First-principles data

r²SCAN+rVV10 run on monoclinic ThCaRb2Se4 in P2/m finished: hole mass (at 19° from [101]) = 0.99 m_e, hole mass (along b) = 1.2 m_e, hole mass (at 12° from [10−1]) = 3.6 m_e
r²SCAN+rVV10 run on BiMnSn2Te5 in P21, 119Sn Mössbauer spectrum finished: mean isomer shift against CaSnO3 or SnO2 = 3.38 mm/s
r²SCAN+U run on ZnMo8O10 in I41 finished: volume = 12 Å³/atom
r2SCAN run on monoclinic Al7Mn5Y in Cm finished: mean Bader charge (Y) = 1.59 e, mean Bader charge (Mn) = -0.73 e, mean Bader charge (Al) = 0.29 e
r2SCAN run on cubic AgIrEuH6 in F-43m finished: mean electron mass = 0.53 m_e
r2SCAN run on orthorhombic AlAuY2 in Amm2 finished: reflectance (450 nm) = 39 %, reflectance (550 nm) = 56 %, reflectance (633 nm) = 58 %, reflectance (650 nm) = 58 %
r²SCAN+rVV10 run on C10H13BiCl2O2 in P-1 finished: mean Bader basin volume (H) = 6.6 Å³, mean Bader basin volume (C) = 10.1 Å³, mean Bader basin volume (Bi) = 22.6 Å³, mean Bader basin volume (O) = 11.4 Å³, mean Bader basin volume (Cl) = 31.5 Å³
r2SCAN run on tetragonal VAg2CsO4 in I-42m finished: electrons per atom (filled shells, Cs 5p) = 5.9, band centre from the valence band top (filled shells, Cs 5p) = -7.19 eV, electrons per atom (filled shells, Ag 4d) = 9.9, band centre from the valence band top (filled shells, Ag 4d) = -2.18 eV, electrons per atom (filled shells, V 3d) = 3.0, band centre from the valence band top (filled shells, V 3d) = -3.82 eV
r2SCAN run on orthorhombic RuTiP in Pnma finished: absorption of a small sphere in water (400 to 700 nm) = 11 μm²/μm³, absorption of a small sphere in water (700 to 1350 nm) = 3.2 μm²/μm³
r2SCAN run on orthorhombic AuPdRhZr in Pmmm finished: reflectance (450 nm) = 68 %, reflectance (550 nm) = 64 %, reflectance (633 nm) = 61 %, reflectance (650 nm) = 60 %
r²SCAN+rVV10 run on CsTcP in P4/nmm finished: net moment = 0.1 μB/atom
r2SCAN run on monoclinic Pb2Cd3Se4O12I2 in P2/c finished: volume = 19 Å³/atom